Task: estimate the r2SCAN result for TiV2Si6 (space group C222).
Answer: states at the Fermi level per eV per atom of its element (Ti 3d) 0.55, states at the Fermi level per eV per atom of its element (V 3d) 0.86 and states at the Fermi level per eV per atom of its element (Si 3p) 0.072

Task: estimate the r2SCAN shifted to the HSE06 gap result for Fr2AmF6 (space group No. 164).
Answer: refractive index at 589 nm (across c) 1.59 and refractive index at 589 nm (along c) 1.56

Task: estimate the r2SCAN result for Cu6As (space group No. 166).
Answer: volume 12.3 Å³/atom

Task: estimate the HSE06 result for NH4PH2Se2 (space group No. 67).
Answer: calculated band gap 2.83 eV